DFT results

amorphous mixed oxide of indium, gallium and zinc in the atomic proportions 2:1:2, O atom (bonded to 2 In, 1 Ga and 1 Zn; 2.60 Å from the defect) at an O vacancy (charge 0; the missing O was bonded to 1 In, 1 Ga and 2 Zn; nearest metals Zn at 1.6 Å, Ga at 1.8 Å, Zn at 1.8 Å, In at 2.9 Å and Zn at 3.4 Å) / DFT (r2SCAN) (remark: not checked against measurements; a learned potential made the glass; with the core hole its sign may differ) / initial-state ΔBE(O 1s) vs. the O mean in the defect-free film: 0.04 eV / change in the atom's initial-state O 1s binding energy on introducing the defect: 0.09 eV
amorphous InGaZnO4 generated with a cooling rate of 270 K/ps, O atom (bonded to 1 In, 1 Ga and 1 Zn; to 2 In, 1 Ga and 1 Zn without the defect; 3.99 Å from the defect) at an O vacancy holding two H (charge +2; as one H on metal and a hydroxyl; the missing O was bonded to 2 Ga and 1 Zn; nearest metals Ga at 1.8 Å, Zn at 1.9 Å, Ga at 2.4 Å, In at 2.8 Å and Zn at 3.6 Å) / DFT (r2SCAN) (remark: not checked against measurements; a learned potential made the glass; includes a lasting rearrangement of the glass; without the cell's charged background, about 0.2 eV higher per unit of positive charge; with the core hole its sign may differ) / initial-state ΔBE(O 1s) vs. the O mean in the defect-free film: -0.06 eV / change in the atom's initial-state O 1s binding energy on introducing the defect: -0.16 eV
amorphous mixed oxide of indium, gallium and zinc in the atomic proportions 1:3:2, O atom (bonded to 1 In, 2 Ga and 1 Zn; 2.58 Å from the defect) at an O vacancy holding one H (charge +1; as H on metal; the missing O was bonded to 1 In and 3 Ga; nearest metals Ga at 1.6 Å, Ga at 2.3 Å, In at 2.4 Å, Ga at 2.5 Å and Ga at 3.1 Å) / DFT (r2SCAN) (remark: not checked against measurements; a learned potential made the glass; without the cell's charged background, about 0.2 eV higher per unit of positive charge; with the core hole its sign may differ) / initial-state ΔBE(O 1s) vs. the O mean in the defect-free film: 0.54 eV / change in the atom's initial-state O 1s binding energy on introducing the defect: 0.20 eV
a-In-Zn-O (cation ratio In:Zn = 1:1), O atom (bonded to 4 Zn; 3.79 Å from the defect) at interstitial H (charge -1; as a hydroxyl; nearest metals In at 2.3 Å, In at 2.7 Å, Zn at 2.8 Å, In at 2.8 Å and Zn at 3.0 Å) / DFT (r2SCAN) (remark: not checked against measurements; a learned potential made the glass; it may ionize in a larger cell; metals trap two of the electrons, and in HSE06 such forms are almost never as stable as charge +1; includes a lasting rearrangement of the glass; without the cell's charged background, about 0.2 eV higher per unit of positive charge; with the core hole its sign may differ) / initial-state ΔBE(O 1s) vs. the O mean in the defect-free film: -0.24 eV / change in the atom's initial-state O 1s binding energy on introducing the defect: 0.04 eV
amorphous In-Ga-Zn oxide (In:Ga:Zn = 4:2:3), O atom (bonded to 1 In and 2 Ga; 2.75 Å from the defect) at interstitial H (charge -1; as a hydroxyl; nearest metals Ga at 2.2 Å, Zn at 2.2 Å, Ga at 2.5 Å, Zn at 2.6 Å and In at 3.1 Å) / DFT (r2SCAN) (remark: not checked against measurements; a learned potential made the glass; metals trap two of the electrons, and in HSE06 such forms are almost never as stable as charge +1; includes a lasting rearrangement of the glass; without the cell's charged background, about 0.2 eV higher per unit of positive charge; with the core hole its sign may differ) / initial-state ΔBE(O 1s) vs. the O mean in the defect-free film: 0.34 eV / change in the atom's initial-state O 1s binding energy on introducing the defect: -0.27 eV
amorphous mixed oxide of indium, gallium and zinc in the atomic proportions 2:1:1, O atom (bonded to 3 In and 1 Ga; 3.36 Å from the defect) at an O vacancy (charge 0; the missing O was bonded to 3 In and 1 Zn; nearest metals Zn at 1.8 Å, In at 1.9 Å, In at 2.1 Å, In at 2.2 Å and In at 3.6 Å) / DFT (r2SCAN) (remark: not checked against measurements; a learned potential made the glass; includes a lasting rearrangement of the glass; with the core hole its sign may differ) / initial-state ΔBE(O 1s) vs. the O mean in the defect-free film: 0.29 eV / change in the atom's initial-state O 1s binding energy on introducing the defect: 0.08 eV
a-In-Ga-O (cation ratio In:Ga = 1:1), O atom (bonded to 2 In and 1 Ga; 3.41 Å from the defect) at an O vacancy holding one H (charge -1; as H on metal; the missing O was bonded to 1 In and 2 Ga; nearest metals In at 1.5 Å, Ga at 1.7 Å, Ga at 2.7 Å, Ga at 3.5 Å and In at 3.7 Å) / DFT (r2SCAN) (remark: not checked against measurements; a learned potential made the glass; metals trap two of the electrons, and in HSE06 such forms are almost never as stable as charge +1; without the cell's charged background, about 0.2 eV higher per unit of positive charge; with the core hole its sign may differ) / initial-state ΔBE(O 1s) vs. the O mean in the defect-free film: -0.42 eV / change in the atom's initial-state O 1s binding energy on introducing the defect: 0.13 eV
amorphous mixed oxide of indium, gallium and zinc in the atomic proportions 10:1:1, O atom (bonded to 3 In; 3.90 Å from the defect) at an O vacancy holding one H (charge +1; as H on metal; the missing O was bonded to 3 In; nearest metals In at 2.0 Å, In at 2.3 Å, In at 2.4 Å, In at 3.1 Å and In at 3.6 Å) / DFT (r2SCAN) (remark: not checked against measurements; a learned potential made the glass; without the cell's charged background, about 0.2 eV higher per unit of positive charge; with the core hole its sign may differ) / initial-state ΔBE(O 1s) vs. the O mean in the defect-free film: -0.09 eV / change in the atom's initial-state O 1s binding energy on introducing the defect: -0.06 eV
amorphous In-Ga-Zn oxide (In:Ga:Zn = 1:2:1), O atom (neighbours Ga at 1.82 Å (which has 4 O), Ga at 1.96 Å (6 O), Zn at 1.97 Å (5 O)), defect-free, quenched sample 3 / DFT (r2SCAN) (remark: not checked against measurements; a learned potential made the glass) / initial-state ΔBE(O 1s) vs. the O mean in the defect-free film: -0.17 eV
a-Ga-Zn-O (cation ratio Ga:Zn = 5:1), O atom (bonded to 3 Ga; 3.43 Å from the defect) at interstitial H (charge -1; as a hydroxyl; nearest metals Ga at 2.3 Å, Zn at 2.8 Å, Ga at 3.0 Å, Ga at 3.1 Å and Ga at 3.1 Å) / DFT (r2SCAN) (remark: not checked against measurements; a learned potential made the glass; metals trap two of the electrons, and in HSE06 such forms are almost never as stable as charge +1; without the cell's charged background, about 0.2 eV higher per unit of positive charge; with the core hole its sign may differ) / initial-state ΔBE(O 1s) vs. the O mean in the defect-free film: -0.17 eV / change in the atom's initial-state O 1s binding energy on introducing the defect: -0.08 eV
a-In-Ga-O (cation ratio In:Ga = 3:1), O atom (bonded to 3 In; 2.78 Å from the defect) at an O vacancy holding two H (charge 0; as two H on metals; the missing O was bonded to 3 In; nearest metals In at 1.9 Å, In at 2.1 Å, In at 2.1 Å, In at 3.7 Å and In at 3.7 Å) / DFT (r2SCAN) (remark: not checked against measurements; a learned potential made the glass; with the core hole its sign may differ) / initial-state ΔBE(O 1s) vs. the O mean in the defect-free film: -0.11 eV / change in the atom's initial-state O 1s binding energy on introducing the defect: 0.07 eV
amorphous mixed oxide of indium, gallium and zinc in the atomic proportions 1:1:2, O atom (bonded to 1 In, 1 Ga and 2 Zn; to 1 In, 1 Ga and 1 Zn without the defect; 2.85 Å from the defect) at an O vacancy (charge 0; the missing O was bonded to 2 Ga and 1 Zn; nearest metals Ga at 1.4 Å, Ga at 1.4 Å, Zn at 2.1 Å, In at 3.1 Å and Zn at 3.2 Å) / DFT (r2SCAN) (remark: not checked against measurements; a learned potential made the glass; with the core hole its sign may differ) / initial-state ΔBE(O 1s) vs. the O mean in the defect-free film: 0.06 eV / change in the atom's initial-state O 1s binding energy on introducing the defect: 0.25 eV